We ran PBEsol on RbScTe₂ [P6₃/mmc] and found that its hole conductivity effective mass (directional harmonic mean) is 0.314 m0, its arithmetic mean of the Voigt and Reuss shear moduli is 18.95 GPa, its Hill Young's modulus EH is 47.57 GPa, its elastic stiffness c11 is 55.11 GPa and its elastic stiffness c12 is 20.84 GPa.
When NaCdPTe4 [I-4] is calculated with PBEsol, the hole conductivity effective mass (directional harmonic mean) is 0.956 m0.